Simulation summary

According to r2SCAN+U, CaLa3Mn4O10 (space group Pc, #7) has an electron effective mass of 2.40 m0.
According to r2SCAN meta-GGA, Na3Li2TcO6 (space group C2/m, #12) has an electron effective mass of 2.20 m0.
At the r2SCAN+U+rVV10 level, Li2CaMnCl8 (space group P-1, #2) shows an electron effective mass of 1.90 m0.
At the r2SCAN+U level, BaVF5 (space group C2/c, #15) shows an electron effective mass of 43.00 m0.
According to r2SCAN+U, RbCaUCl6 (space group P-31c, #163) has an electron effective mass of 11.00 m0.
At the r2SCAN+rVV10 level, C16H11ClOSe (space group P-1, #2) shows an electron effective mass of 6.40 m0.
According to r2SCAN meta-GGA, Ca2ZnAsP (space group P2_1/m, #11) has an electron effective mass of 0.34 m0.
At the r2SCAN meta-GGA level, AcPdIrO6 (space group P-31c, #163) shows an electron effective mass of 12.00 m0.
At the r2SCAN+U+rVV10 level, AgFe2Cl6 (space group C2, #5) shows an electron effective mass of 36.00 m0.
At the r2SCAN+rVV10 level, C18H36F6N4NiO6S4 (space group P-1) shows an electron effective mass of 43.00 m0.
At the r2SCAN+rVV10 level, CsRbBeCl4 (space group P2_1/m, #11) shows an electron effective mass of 0.41 m0.
According to r2SCAN+rVV10, C4H8ClNO2S (space group P21/c) has an electron effective mass of 8.00 m0.
At the r2SCAN meta-GGA level, gallium metaphosphate (space group P2_1/c, #14) shows an electron effective mass of 0.56 m0.
At the r2SCAN+U level, Li2PbMnF6 (space group R3) shows an electron effective mass of 0.82 m0.
At the r2SCAN+rVV10 level, NaLi2AsI6 (space group R3, #146) shows an electron effective mass of 3.40 m0.
At the r2SCAN meta-GGA level, TaMnRhGa (space group F-43m) shows an electron effective mass of 1.40 m0.
According to r2SCAN meta-GGA, Bi2InO4Cl (space group P4/mmm, #123) has an electron effective mass of 0.29 m0.
At the r2SCAN meta-GGA level, yttrium sulfofluoride (space group Pnma, #62) shows an electron effective mass of 2.10 m0.
According to r2SCAN+rVV10, Rb7O2Cl3 (space group I4/mmm, #139) has an electron effective mass of 0.47 m0.
According to r2SCAN+U, CaMo2O4 (space group Pnma, #62) has an electron effective mass of 3.90 m0.
According to r2SCAN+rVV10, RbPdScCl6 (space group P312) has an electron effective mass of 11.00 m0.
At the r2SCAN meta-GGA level, Ba2Cu2CmNbO8 (space group P4/mmm, #123) shows an electron effective mass of 1.10 m0.
According to r2SCAN+rVV10, Nb3SI4Cl3 (space group P3m1, #156) has an electron effective mass of 2.80 m0.
At the r2SCAN+rVV10 level, C10H14N2O4S (space group P-1, #2) shows an electron effective mass of 5.20 m0.